DFT results

At the HSE06 on r²SCAN geometries level, an O atom (neighbours Ga at 1.87 Å (which has 4 O), Zn at 1.94 Å (3 O), Zn at 2.11 Å (4 O), In at 2.26 Å (5 O); 2.51 Å from the defect) at an O vacancy with one H 2.1 Å away (charge 0; as H on metal; the missing O was bonded to 1 In, 1 Ga and 2 Zn; the metals nearest to the vacant site are Zn at 1.6 Å, Zn at 1.9 Å, In at 2.2 Å, Ga at 3.0 Å and Ga at 3.5 Å) in amorphous In-Ga-Zn-O (In:Ga:Zn = 1:1:2) (remark: a learned potential made the glass; it may ionize in a larger cell; this form is never the stable one in HSE06) shows an atomic s spin population ρ_s in the PAW sphere of 0.003 electrons and a l = 1 projected spin population in the atom's PAW augmentation sphere of 0.023 electrons. According to r2SCAN, an O atom (neighbours Ga at 1.84 Å (which has 3 O), Ga at 1.88 Å (4 O), Zn at 2.17 Å (5 O); 2.23 Å from the defect) at an O vacancy with one H 3.6 Å away (charge 0; as H on metal; the missing O was bonded to 1 In, 2 Ga and 1 Zn; the metals nearest to the vacant site are Ga at 1.8 Å, Zn at 2.7 Å, Ga at 3.0 Å, Ga at 3.4 Å and Ga at 3.7 Å) in low-density a-InGaZnO4 (ρ = 4.75 g/cm³) (remark: a learned potential made the glass; this form is never the stable one in HSE06) has an atomic s spin population ρ_s in the PAW sphere of 0.011 electrons and a l = 1 projected spin population in the atom's PAW augmentation sphere of 0.087 electrons. According to LAK on r²SCAN geometries, a Zn atom (neighbours O at 1.97, 1.97, 2.10 and 2.10 Å; nearest metal Ga at 2.84 Å; 3.76 Å from the defect) at an O vacancy holding one H (charge 0; as H on metal; the missing O was bonded to 2 Ga and 1 Zn; nearest metals Zn at 1.7 Å, Ga at 1.8 Å, Ga at 2.2 Å, Zn at 3.8 Å and Zn at 3.8 Å) in amorphous Ga-Zn oxide (Ga:Zn = 2:1) (remark: a learned potential made the glass; the structure isn't a minimum in HSE06; it may ionize in a larger cell; this form is never the stable one in HSE06) has an atomic s spin population ρ_s in the PAW sphere of 0.005 electrons, a l = 1 projected spin population in the atom's PAW augmentation sphere of 0.001 electrons and a d-orbital spin population in the atom's PAW sphere of 0.003 electrons. At the HSE06 on r²SCAN geometries level, a Ga atom (neighbours O at 1.91, 1.96 and 1.96 Å; H at 1.67 Å; nearest metal Ga at 2.64 Å; 1.67 Å from the defect) at an O vacancy with one H 2.2 Å away (charge 0; as H on metal; the missing O was bonded to 3 Ga; the metals nearest to the vacant site are Ga at 1.6 Å, Ga at 1.7 Å, Ga at 2.4 Å, Ga at 3.7 Å and Ga at 3.7 Å) in amorphous In-Ga-Zn-O (In:Ga:Zn = 1:4:1) (remark: a learned potential made the glass; this form is never the stable one in HSE06) shows an atomic s spin population ρ_s in the PAW sphere of -0.006 electrons, a l = 1 projected spin population in the atom's PAW augmentation sphere of 0.082 electrons and a d-orbital spin population in the atom's PAW sphere of 0.024 electrons.